First-principles data

When Pt2CuLi in #225 is calculated with DFT-r2SCAN, the density of states within about 0.2 eV of the Fermi level is 0.648 states/eV per atom, the mean Fermi velocity is 4.158 10⁵ m/s, the Drude plasma energy (mean over directions) is 6.029 eV and the resistivity times mean free path, ρλ (mean over directions) is 8.424 10⁻¹⁶ Ω m².
We ran OFR2 on TaWSe3Te in #156 and found that its density of states within about 0.2 eV of the Fermi level is 0.520 states/eV per atom.
We ran DFT-PBEsol on SrIr2As2 in #139 (on the lattice of SrNi2As2) and found that its density of states within about 0.2 eV of the Fermi level is 0.737 states/eV per atom, its Drude plasma energy (mean over directions) is 3.565 eV, its Drude plasma energy (in the basal plane) is 3.163 eV, its Drude plasma energy (along c) is 4.256 eV, its resistivity times mean free path, ρλ (mean over directions) is 14.90 10⁻¹⁶ Ω m² and its resistivity times mean free path, ρλ (in the basal plane) is 16.20 10⁻¹⁶ Ω m².
We ran vdW-DF2 on Ti3FeRh2 in P4/mmm (remark: doubtful) and found that its density of states within about 0.2 eV of the Fermi level is 0.935 states/eV per atom.
When Ti2Pd2Cu2InAl in #115 is calculated with DFT-HSE06, the density of states within about 0.2 eV of the Fermi level is 0.359 states/eV per atom.
When Mg2Au3Zn3 in #38 is calculated with vdW-DF2, the density of states within about 0.2 eV of the Fermi level is 0.227 states/eV per atom.
We ran WC on NiAu2Zn in #123 and found that its density of states within about 0.2 eV of the Fermi level is 0.377 states/eV per atom and its mean Fermi velocity is 5.024 10⁵ m/s.
When La2PdZnAs2O2 in P-4m2 (+1.6% uniaxial strain along [100]) is calculated with HSEsol+SOC, the density of states within about 0.2 eV of the Fermi level is 0.336 states/eV per atom, the energy relative to the unstrained cell is 1.668 meV/atom and the uniaxial stress, positive in tension is 1.871 GPa.